Calculated properties

Task: estimate the harmonic transition-state theory on RPBE//rev-vdW-DF2 result for CCHCHCO(ads) → CHCHC(ads) + CO(ads) on Ru(0001) (remark: the saddle is mainly another motion than the bond's breaking).
Answer: 200 °C forward rate constant, log10(k/s⁻¹) 7.1, 300 °C forward rate constant, log10(k/s⁻¹) 8.2, 400 °C forward rate constant, log10(k/s⁻¹) 9.0 and log10(k<sub>rev</sub>/s⁻¹) at 300 °C, per site at unit coverages 1.6

Task: estimate the harmonic transition-state theory on optB88-vdW//rev-vdW-DF2 result for the reaction Mo(N(CH3)2)4* → Mo(CH3NCH2)(N(CH3)2)3* + H* on Mo(111) (remark: the same calculation in rev-vdW-DF2 missed its lab check on barriers).
Answer: 200 °C forward rate constant, log10(k/s⁻¹) 11.2, 300 °C forward rate constant, log10(k/s⁻¹) 11.4, 400 °C forward rate constant, log10(k/s⁻¹) 11.6, log10(k<sub>rev</sub>/s⁻¹) at 300 °C, per site at unit coverages 2.6 and log10 of the probability of reaction per surface impingement from the gas at 300 °C 0.0